DFT results

Calculations on B on C's site next to N on C's site in 3C-SiC in F-43m (3C polytype, charge +1, spin 1/2, about Cs symmetry, nucleus: Si with 2 C at 1.87 Å, 1 B at 1.91 Å and 1 N at 1.92 Å, 1.91 Å from the atom with the most spin) with r2SCAN on HSE06 geometries (remark: the isotropic part lacks core polarization) yield a ²⁹Si isotropic hyperfine coupling constant of 23.8 MHz and an A_dip(²⁹Si) (A∥ = A_iso + 2A_dip) of 0.55 MHz.